At the HSE06 on r2SCAN geometries level, an O atom (bonded to 2 In, 1 Ga and 1 Zn; 3.28 Å from the defect) at an O vacancy holding two H (charge +2; as one H on metal and a hydroxyl; the missing O was bonded to 2 Ga and 1 Zn; nearest metals Ga at 2.0 Å, Zn at 2.1 Å, Ga at 2.5 Å, Ga at 3.1 Å and In at 3.4 Å) in non-crystalline InGaZnO4 (remark: such values missed their lab check; a learned potential made the glass) shows a ¹⁷O quadrupolar coupling constant C_Q of -2.61 MHz.